Computed values

Compound & Space group & Method & Bulk modulus [GPa] \\
\hline
NiFe$_{3}$Mo$_{6}$N$_{2}$ & P2$_{1}$, no. 4 & r2SCAN & 263 \\
BePd$_{2}$ & I4/mmm, no. 139 & r2SCAN & 183 \\
Nb3B2 & P4/mbm & r2SCAN & 245 \\
InNi$_{4}$Zr & F$\bar{4}$3m, no. 216 & r2SCAN & 180 \\
PdHgCs$_{2}$Br$_{6}$ & I4/mmm, no. 139 & r2SCAN+rVV10 & 20 \\
K2Ga4O7 & P21/c & r2SCAN+rVV10 & 63 \\
In$_{3}$Zr$_{7}$N$_{2}$ & Cmmm, no. 65 & r2SCAN & 131 \\
InSr$_{3}$P$_{3}$ & Pnma, no. 62 & r2SCAN+rVV10 & 46 \\
L12 AlZr$_{3}$ & - & r2SCAN & 102 \\
AlGeTe & R$\bar{3}$m, no. 166 & r2SCAN+rVV10 & 32 \\
Mo$_{5}$W$_{7}$ & Cmmm, no. 65 & r2SCAN & 300 \\
CuNi$_{6}$Zr$_{2}$ & C2/m, no. 12 & r2SCAN & 190 \\
Ba8Sr7RuO2(O2)15 & P1 & r2SCAN & 70 \\
Ta4CN & C2/m & PBEsol & 281 \\
Bi$_{2}$RhCa & Cmcm, no. 63 & r2SCAN+rVV10 & 73 \\
NaNdC$_{2}$O$_{6}$ & Pmc2$_{1}$, no. 26 & r2SCAN & 83 \\